CaRh2O4 [Pnma], (302) surface by DFT (r2SCAN) => surface energy 1.85 J/m2
intermetallic CaYPt [Pnma], (101) facet by DFT (r2SCAN) => surface energy 0.82 J/m2
Ba4LaSbSe4 [I4/m], (310) facet by r2SCAN+rVV10 => surface energy 0.46 J/m2
Ba2O9Sr3 [P1], (1-21) facet by DFT (r2SCAN) => surface energy 0.38 J/m2
HHf4N4Ta [I4/m], (100) facet by DFT-PBEsol => surface energy 2.30 J/m2
Hf9N8Te8 [R-3m], (10-11) surface by DFT (r2SCAN) (remark: perhaps lowered by a distortion) => surface energy 0.63 J/m2
HgIn2S4 thiospinel, (110) facet by r2SCAN+rVV10 (remark: may be polar) => surface energy 0.63 J/m2
Ba3Hf5O13 [I-4m2], (101) surface by DFT (r2SCAN) => surface energy 1.16 J/m2
nickel copper phosphide NiCuP6 [Pn-3], (211) facet, spin-paired calculation by DFT (r2SCAN) => surface energy 0.82 J/m2
cobalt germanide Co7Ge2 [P2_1/m], (103) facet by DFT (r2SCAN) => surface energy 1.60 J/m2
Ta7WSi16 [F222], (315) surface by DFT (r2SCAN) => surface energy 2.04 J/m2
hafnium tin oxide HfSnO4 [P2_12_12], (011) facet by DFT (r2SCAN) => surface energy 1.61 J/m2